Simulation summary

[a photovoltaic cell's simulation (drift-diffusion, with HSE06's gap and AMSET on r2SCAN's bands)] KSmO2 (R-3m, #166): cell efficiency under the laser at 405 nm = 0.00 %